Bi₂CoMnO₆ (C2/c)
functional: r²SCAN+U and PBEsol+U
highest polar LO phonon frequency: 626 1/cm

CuGaSTe (Cc)
functional: r2SCAN
highest polar LO phonon frequency: 346 1/cm

Ruddlesden–Popper O₇Sr₃Ti₂ (I4/mmm)
functional: r2SCAN
highest polar LO phonon frequency: 742 1/cm

CH₅ClNO₃PZn (P2₁/c)
functional: r²SCAN and r²SCAN+rVV10
highest polar LO phonon frequency: 3394 1/cm

AgO₈S₂Sc (C2/m)
functional: r2SCAN
highest polar LO phonon frequency: 1281 1/cm

CuGdO₃ (Pnma)
functional: r²SCAN and HSE06
highest polar LO phonon frequency: 673 1/cm

YAg2SbSe4 (P2/m)
functional: r2SCAN
highest polar LO phonon frequency: 202 1/cm

La2O2(O2) (Amm2)
functional: r2SCAN
highest polar LO phonon frequency: 843 1/cm

CoF₄Ni (Cmmm)
functional: r²SCAN+U and HSE06
highest polar LO phonon frequency: 549 1/cm

Zn(NH₃)CO₃ (Pna2₁)
functional: r²SCAN and r²SCAN+rVV10
highest polar LO phonon frequency: 3499 1/cm

half-Heusler AuHoSn
functional: r2SCAN
highest polar LO phonon frequency: 138 1/cm

RbSb(SO4)F2 (Pna21)
functional: r2SCAN
highest polar LO phonon frequency: 1252 1/cm

AuLi₃O₃ (P4₂/mnm)
functional: r2SCAN
highest polar LO phonon frequency: 686 1/cm

orthorhombic FeLuO₃
functional: r²SCAN+U and HSE06
highest polar LO phonon frequency: 676 1/cm

PtRb₂S₂ (Immm)
functional: r²SCAN and r²SCAN+rVV10
highest polar LO phonon frequency: 335 1/cm

O₃ScY (R3̄)
functional: r2SCAN
highest polar LO phonon frequency: 676 1/cm

CaO₆SrV₂ (Pmc2₁)
functional: PBEsol+U
highest polar LO phonon frequency: 753 1/cm

BaGe₃O₁₀Sc₂ (P2₁/m)
functional: r2SCAN
highest polar LO phonon frequency: 892 1/cm

Ge₄SeTe₃ (R3m)
functional: r²SCAN and r²SCAN+rVV10
highest polar LO phonon frequency: 184 1/cm

BaNa₂O₄Pb (I4̄2m)
functional: r2SCAN
highest polar LO phonon frequency: 588 1/cm

Ag₂CdO₄ (I4₁/a)
functional: r2SCAN
highest polar LO phonon frequency: 648 1/cm

AgAlO₆Si₂ (C2/c)
functional: r2SCAN
highest polar LO phonon frequency: 1198 1/cm

AgBiK₂ (Cmcm)
functional: r²SCAN and r²SCAN+rVV10
highest polar LO phonon frequency: 175 1/cm

InAl2F9 (P321)
functional: r2SCAN
highest polar LO phonon frequency: 759 1/cm

BeCdTe₂ (P4̄m2)
functional: r²SCAN and r²SCAN+rVV10
highest polar LO phonon frequency: 459 1/cm

MgW4O12 (P1)
functional: r²SCAN+U and HSE06
highest polar LO phonon frequency: 969 1/cm

C4H8Cl2NpO3 (C2/c)
functional: r²SCAN+rVV10 and HSE06
highest polar LO phonon frequency: 3139 1/cm

CuNd₂RbS₄ (Cmcm)
functional: r2SCAN
highest polar LO phonon frequency: 327 1/cm

Li3Sr2C6O6N6F (P63/m)
functional: r2SCAN
highest polar LO phonon frequency: 1593 1/cm

O₂Si (Cmc2₁)
functional: r2SCAN
highest polar LO phonon frequency: 1270 1/cm

CaCuSSe₂Y (Cmcm)
functional: r2SCAN
highest polar LO phonon frequency: 289 1/cm

Ag2Zn3F8 (C2/m)
functional: r2SCAN
highest polar LO phonon frequency: 455 1/cm